First-principles data

1. Ag2 Cu1 S4 Sb1 in I4̄: HSE12 calculated VBM–CBM gap 1.56 eV
2. Mg1 Mn2 Se2 Te1 in Imm2, on the lattice of MgZn2Se2Te: PET-OMat-S (machine-learned potential) (remark: without LO-TO splitting) ω_max(Γ) 288 cm-1
3. Pd2AgSb in Fm-3m: HISS (remark: without LO-TO splitting) ω_max(Γ) 160 cm-1
4. Ag1 Zn6 Zr2 in P6/mmm: SG4 calculated VBM–CBM gap 0.00 eV
5. As1 In4 N1 P2 in P4̄m2: GFN1-xTB (tight binding) elastic stiffness coefficient c44 23.31 GPa, Voigt-Reuss-Hill Poisson ratio ν_VRH 0.356, calculated Vickers hardness (empirical relation) 3.073 GPa, polycrystalline longitudinal elastic wave velocity v_l 4.180 km/s, polycrystalline shear wave velocity 1.974 km/s, θ_D from elastic constants 228.5 K
6. Hf1 S3 in P2₁/m, +3% uniaxial strain along [100]: rVV10 min. optical phonon freq. at Γ (imag. as negative) 61.77 cm-1
7. ZrNbIn in I4mm: DFT-r2SCAN D(E) averaged from about 0.2 eV below to about 0.2 eV above E_F 1.079 states/eV per atom, mean carrier speed at the Fermi energy 2.449 10⁵ m/s, ħω_p (directional average) 3.180 eV, Drude plasma frequency for light polarized in the basal plane 3.381 eV, unscreened plasma frequency along c 2.731 eV, ρ_0λ averaged over transport directions 14.06 10⁻¹⁶ Ω m²
8. Pt1 Sn1 Ti6 in Pm3̄: DFT (LDA) D(E) averaged from about 0.2 eV below to about 0.2 eV above E_F 1.152 states/eV per atom